## Cd2Si2As3N in C2
HISS results
remark: doubtful: it includes the strain energy of another functional's geometry
enthalpy of mixing ΔH_mix from the I-42d end members CdSiAs2 and CdSiN2: 119.3 meV per atom